Simulation summary

formula	symmetry	system	theory	result
ScPuO4	P2/c	-	r2SCAN	average surface energy γ_avg of the Wulff particle 0.896 J m-2; proportion of the equilibrium particle surface occupied by the dominant facet type 54 %; equilibrium crystal shape (ECS) flatness 1.05; elongation of the Wulff shape 1.05; sphericity of the Wulff shape 0.85; E_f of a 5 nm nanoparticle -3.288 eV/atom
Tl2Ti2O5	C2/m	-	HSE06	calculated Eg 3.3 eV
palladium gold antimonide Pd₅Au₂Sb	I4/mmm	-	r2SCAN	bulk modulus 166 GPa
Hg(NO3)I	Pnma	-	HSE06	calculated Eg 3.7 eV
Ca₂CuGa intermetallic	Pmc2₁	-	r²SCAN+rVV10	bulk modulus 41 GPa
Pd₂CuGa₆ intermetallic	P3̄m1	-	r2SCAN	formation energy -0.3 eV/atom
AlGeSe₃	R3̄	-	r²SCAN+rVV10	density 4.82 g/cm³; E_compound − E_competing phases 6 meV/atom; cohesive energy (E_coh) 3.81 eV/atom
B₄Ba₂S₁₃Sr₅	C2/c	-	HSE06	calculated Eg^dir 3.45 eV; calculated band gap with SOC 3.44 eV
tantalum niobium carbide Ta₂Nb₃C₄	C2/m	-	r2SCAN	elongation of the Wulff shape 1.05; equilibrium crystal shape (ECS) flatness 1.043; proportion of the equilibrium particle surface occupied by the dominant facet type 66 %; average surface energy γ_avg of the Wulff particle 2.00 J m-2; E_f of a 5 nm nanoparticle -0.450 eV/atom; sphericity of the Wulff shape 0.83
BaGeO₆Te	P6̄c2	(112̄2)-oriented surface	r2SCAN	surface energy 1.0 J m-2
orthorhombic calcium titanate	Pnma	scandium substituting for titanium (Sc_{Ti})	the study of a defect (r²SCAN, against HSE06's band edges)	ΔEf of the defect at midgap under optimal growth conditions for its formation 0.34 eV; formation energy of the defect on its preferred site (Fermi level at midgap, most favourable chemical potentials) 0.34 eV
SrCaGe	Pnma	(100) surface	r2SCAN	valence band maximum below the vacuum level 2.2 eV